Fe12Al4C3 (space group Im-3m) was studied in r²SCAN, where its modulus of elasticity in shear equals 89 GPa and its modulus of elasticity equals 224 GPa. Within r²SCAN, KNb12C6O6 (space group P-31m) is found to have a modulus of elasticity in shear of 59 GPa and a modulus of elasticity of 148 GPa. F7SbSn (space group P-1) was studied in r²SCAN, where its modulus of elasticity in shear equals 11 GPa and its modulus of elasticity equals 28 GPa. Within r²SCAN, TlAlW2O8 (space group P-3m1) is found to have a modulus of elasticity in shear of 29 GPa and a modulus of elasticity of 71 GPa. Se2Si (space group I-42d) was studied in r2SCAN+rVV10, where its modulus of elasticity in shear equals 18 GPa and its modulus of elasticity equals 45 GPa. CePt3 (space group Pm-3m) was studied in GGA-PBEsol, where its modulus of elasticity in shear equals 76 GPa and its modulus of elasticity equals 203 GPa. Within r²SCAN, BaSrBiTaO6 (space group Pc) is found to have a modulus of elasticity in shear of 50 GPa and a modulus of elasticity of 130 GPa. CsN5Sc2Zr2 (space group Cmmm) was studied in r²SCAN, where its modulus of elasticity in shear equals 73 GPa and its modulus of elasticity equals 189 GPa. CuMg11Ni12O24 (space group P-1) was studied in r2SCAN+U, where its modulus of elasticity in shear equals 108 GPa and its modulus of elasticity equals 272 GPa. Cu4S20Sc10Tl5 (space group P-1) was studied in r2SCAN+rVV10, where its modulus of elasticity in shear equals 34 GPa and its modulus of elasticity equals 87 GPa. Au3O4Zn (space group R-3m) was studied in r2SCAN+rVV10, where its modulus of elasticity in shear equals 16 GPa and its modulus of elasticity equals 46 GPa. Ba3O6Y2 (space group R-3c) was studied in r²SCAN, where its modulus of elasticity in shear equals 41 GPa and its modulus of elasticity equals 105 GPa.